Computed values

* amorphous SiO₂ with 4.1 OH/nm², bis(ethylcyclopentadienyl)ruthenium adsorbed on a full inhibitor layer of 1,3-dimethylimidazol-2-ylidene (bound by IMe + H* → C5H9N2*; 0.7 per nm²), 1.45 nm² cell: transition-state theory on HSE06-D3(BJ)//r2SCAN+rVV10 (remark: not checked against measurements; one patch of a glass that a learned potential made; the slab has a lower form; with estimated vibrations) molecular desorption activation energy from the local Arrhenius slope at 250 °C 1.03 eV, log10 of the rate constant for non-dissociative desorption in s⁻¹ at 150 °C 6.0, log10 of the rate constant for non-dissociative desorption in s⁻¹ at 250 °C 8.3, log10 of the rate constant for non-dissociative desorption in s⁻¹ at 350 °C 9.9
* NH₂/NH-terminated amorphous Si₃N₄ (4.3 NH₂/nm², 4.3 NH/nm²), (cyclopentadienyl)tris(dimethylamido)hafnium adsorbed on a full inhibitor layer of benzenethiol (bound by PhSH + NH2* → C6H5S* + NH3; 3.4 per nm²), less one molecule per cell,, 1.16 nm² cell: transition-state theory on optB88-vdW//r2SCAN+rVV10 (remark: not checked against measurements; one patch of a glass that a learned potential made; the slab has a lower form; with estimated vibrations) molecular desorption activation energy from the local Arrhenius slope at 250 °C 1.02 eV, log10 of the rate constant for non-dissociative desorption in s⁻¹ at 150 °C 6.9, log10 of the rate constant for non-dissociative desorption in s⁻¹ at 250 °C 9.2, log10 of the rate constant for non-dissociative desorption in s⁻¹ at 350 °C 10.8